First-principles data

Calculations on a two-dimensional crystal of SnGeS2Se2 (uniaxial Δa/a0 = -1%, with a the shortest lattice vector) with WC yield an ionization energy of 5.7 eV. With optB88-vdW, we obtain for a sheet of Hf3SSe3Te2 (remark: doubtful) an ionization energy of 5.1 eV. With SCAN, we obtain for a two-dimensional crystal of SnTe an ionization energy of 4.0 eV. Calculations on a two-dimensional crystal of PtSSe (both in-plane lattice constants changed by +1%) with PW91 (remark: doubtful) yield an ionization energy of 6.4 eV.